Computed values

| compound | space group | functional | result |
|---|---|---|---|
| YCo4Al8 | I4/mmm | r2SCAN | avg. Bader charge (Y) 1.54 e; avg. Bader charge (Co) -2.34 e; avg. Bader charge (Al) 0.97 e |
| Ni7SbAs2 | I4/mmm | r2SCAN | avg. Bader charge (Ni) 0.04 e; avg. Bader charge (Sb) 0.25 e; avg. Bader charge (As) -0.28 e |
| orthorhombic Sc<sub>11</sub>Pd<sub>4</sub>Zn<sub>9</sub> | Cmmm, orthorhombic | r2SCAN | avg. Bader charge (Sc) 1.50 e; avg. Bader charge (Pd) -1.58 e; avg. Bader charge (Zn) -1.13 e |
| BaPtP | P21/c | r2SCAN+rVV10 | avg. Bader charge (Ba) 1.32 e; avg. Bader charge (Pt) -0.77 e; avg. Bader charge (P) -0.54 e |
| monoclinic Sr<sub>8</sub>IrAu<sub>2</sub> | C2/m, monoclinic | r2SCAN+rVV10 | avg. Bader charge (Sr) 0.80 e; avg. Bader charge (Ir) -2.63 e; avg. Bader charge (Au) -1.88 e |
| monoclinic BaGaF<sub>5</sub> | P2<sub>1</sub>, monoclinic | r2SCAN | avg. Bader charge (Ba) 1.77 e; avg. Bader charge (Ga) 2.19 e; avg. Bader charge (F) -0.79 e |
| orthorhombic Ba<sub>10</sub>Ta<sub>10</sub>O<sub>21</sub>N<sub>9</sub> | Pmmm, orthorhombic | r2SCAN | avg. Bader charge (Ba) 1.53 e; avg. Bader charge (Ta) 2.80 e; avg. Bader charge (O) -1.35 e; avg. Bader charge (N) -1.65 e |
| tetragonal MnZnAl<sub>2</sub> | I4/mmm, tetragonal | r2SCAN | avg. Bader charge (Mn) -0.44 e; avg. Bader charge (Zn) -0.50 e; avg. Bader charge (Al) 0.47 e |